{"compound": "AlAg", "space_group": "Cmmm, no. 65", "system": "P = 10 GPa", "method": "LDA", "N(E) within ~0.2 eV of EF [states/eV per atom]": 0.247, "⟨vF⟩ [10⁵ m/s]": 10.16}
{"compound": "SiC", "space_group": "P3m1", "method": "rSCAN", "N(E) within ~0.2 eV of EF [states/eV per atom]": 0.243}
{"compound": "ordered PdNiGe0.5Si1.5", "space_group": "Pm, no. 6", "system": "under biaxial strain of -1.5% in the (001) plane, other dimensions fixed", "method": "PBE", "N(E) within ~0.2 eV of EF [states/eV per atom]": 0.338, "strain energy [meV atom⁻¹]": 7.226, "mean biaxial stress (tension positive) [GPa]": -5.516}
{"compound": "NbRu2Pt", "space_group": "Fm-3m", "method": "r²SCAN", "N(E) within ~0.2 eV of EF [states/eV per atom]": 1.304, "⟨vF⟩ [10⁵ m/s]": 3.206}